Calculations on bis(cyclopentadienyl)dimethylhafnium adsorbed on a full inhibitor layer of acetic acid (bound by AcOH + OH* → C2H3O2* + H2O; 6.7 per nm²), less one molecule per cell, on non-crystalline HfO2 with 6.7 surface OH groups per square nanometer (1.19 nm² supercell, gas pressure 10 Pa) with transition-state theory on r²SCAN+rVV10 (remark: not checked against measurements; one patch of a glass that a learned potential made; with estimated vibrations) yield a log10 θ_eq of the intact molecule at 250 °C, neglecting reactions of -7.7. Calculations on interstitial H (H_i) diffusion in cubic Ta (Im-3m, cubic) (tunneling neglected, 1 bar H2, assuming a dilute solution and no compound formation) with PBEsol + harmonic transition-state theory on rescaled r²SCAN geometries and vibrations (remark: the same calculation in r2SCAN missed its lab check on activation energies; beyond the dilute limit, so only a formal value) yield a log₁₀ of the permeability Φ (atoms m⁻¹ s⁻¹) at 100 °C of 23.0, a log₁₀ of the permeability Φ (atoms m⁻¹ s⁻¹) at 400 °C of 21.3 and a log₁₀ of the permeability Φ (atoms m⁻¹ s⁻¹) at 800 °C of 20.5. With r2SCAN, we obtain for an O atom (bonded to 1 In, 1 Ga and 2 Zn; 3.16 Å from the defect) at an O vacancy (charge 0; the missing O was bonded to 1 In, 2 Ga and 1 Zn; nearest metals Ga at 1.6 Å, In at 1.6 Å, Zn at 1.9 Å, Ga at 3.2 Å and Ga at 3.2 Å) in In-Ga-Zn oxide (amorphous, 1:2:1 metal atomic ratio) (remark: such values missed their lab check; a learned potential made the glass; includes a lasting rearrangement of the glass) a ¹⁷O quadrupolar coupling constant C_Q of 2.13 MHz and an electric-field-gradient (EFG) asymmetry η of 0.49. Calculations on cubic Ni2CuSb (Fm-3m, cubic) (geometry optimized at the r²SCAN level) with HSE06 (remark: the lattice has imaginary phonons at 295 K in one or more functionals) yield an average Fermi velocity of 9.54 ×10⁵ m/s. With scalar-relativistic r²SCAN, we obtain for an isolated pair of neutral Ta and Re atoms (lowest electronic state found, classical scattering by the repulsive part of the potential, Ta striking Re at rest, by laboratory energy) (remark: not checked against measurements) a S_n at 197 eV of 485 eV Å², a S_n at 592 eV of 1010 eV Å², a S_n at 1972 eV of 2080 eV Å² and a S_n at 5915 eV of 3730 eV Å². Calculations on an adsorbed Al atom on the Al termination of D0_22-ordered Al3Ti(101) (ideal surface with the energetically preferred termination) with PBEsol (remark: the same calculation in r2SCAN missed its lab check on pure metals' adatoms) yield a diffusion barrier E_m along [010] of 0.45 eV, an activation energy Q for [010] diffusion, formation plus migration, at exact stoichiometry and 300 °C of 1.11 eV, a migration energy perpendicular to [010] of 0.47 eV and a diffusion activation energy normal to [010], including the defect formation energy, for the stoichiometric crystal at 300 °C of 1.12 eV. Calculations on Rh(111) with adsorbed CH3C(O)O with rev-vdW-DF2 (remark: this method missed its lab check) yield a formation energy (gas-phase references: CH4, H2O, H2) of 1.42 eV. Calculations on an O atom (bonded to 2 In and 1 Ga; 3.18 Å from the defect) at an O vacancy holding two H (charge 0; as two H on metals; the missing O was bonded to 3 Zn; nearest metals Zn at 1.6 Å, Zn at 2.1 Å, Zn at 2.3 Å, Zn at 3.1 Å and In at 3.7 Å) in a-InGaZnO4 (cooling rate 270 K/ps) with LAK on r²SCAN geometries (remark: such values missed their lab check; a learned potential made the glass) yield a ¹⁷O quadrupolar coupling constant C_Q of 4.10 MHz.